N on O's site in amorphous InGaZnO4 (cooled at 3 K/ps), at an O site originally bonded to In at 2.06 Å, In at 2.09 Å, In at 2.10 Å | HSE06 (relaxed in HSE06) (remark: a learned potential made the glass; not checked against measurements, and a related check on crystals missed; the RPA puts such levels lower in energy; one site in one model) | (−1/+1) level's depth below the conduction band minimum: 0.84 eV